Calculations on the neutral point defect Hᵢ in HfTiAl₂ (P4/mmm, no. 123) (relative to the pure elements, supercell of 32 atoms) with PET-OMAD-S (machine-learned potential) yield a formation energy E_f of -0.07 eV.
With PBEsol, we obtain for the neutral point defect V_Ti (site 1 of 3) in Zr₂Ti₃NbN₆ (Pmm2, no. 25) (relative to the pure elements, supercell of 48 atoms) a formation energy E_f of 2.84 eV.
Calculations on a neutral H interstitial in MnNi6Zn (P-6m2) (24-atom cell, from the pure elements) with MACE-MPA-0 (machine-learned potential) yield a formation energy E_f of -0.21 eV.
With r²SCAN, we obtain for the neutral point defect Se_S (next to 2 Cd and 2 Mg) in MgCdSSe (Cm, no. 8) (relative to the pure elements, supercell of 36 atoms) a formation energy E_f of 0.26 eV.